Formula  Space group  Case  Functional  Remark  Result
IrO2  P4_2/mnm  interstitial He (He_i), most stable position, He coordination: 6 O + 2 Ir  DFT (r2SCAN)  -  He Bader charge -0.04 e; volume of the He atom's Bader basin 4.3 Å^3
one additional He atom incorporated in an amorphous Ru50Ta50 matrix  -  in one cell, at the highest saddle of the easiest endless path, with nearby atoms Ta 1.81, Ta 2.08, Ru 2.27 Å away  DFT (r2SCAN)  a learned potential made the glass  net Bader charge of the helium atom -0.15 e; estimated partial volume per He atom 6.6 Å^3; largest displacement of any host atom (here Ta) 0.53 angstrom
NiAl  Pm-3m  helium trapped by the aluminum vacancy, He with 7 Al and 7 Ni neighbors, one Ni leaving its site to form the antisite Ni_Al  DFT (r2SCAN)  -  He Bader charge -0.14 e; volume of the He atom's Bader basin 5.1 Å^3
IrSi  Pnma  interstitial He (He_i), most stable position, He coordination: 4 Si + 5 Ir  DFT (r2SCAN)  -  He Bader charge -0.14 e; volume of the He atom's Bader basin 3.7 Å^3
GeO2 in non-crystalline form  -  one He atom, at rest in the lowest-energy site of one cell, centered 3.1 Å from the nearest atom of the pristine glass, shortest contact He–O 3.09 Å  r2SCAN+rVV10  a learned potential made the glass  net Bader charge of the helium atom -0.01 e; max. atomic displ. (host atoms) 0.02 angstrom; energy cost of deforming the glass 0.00 eV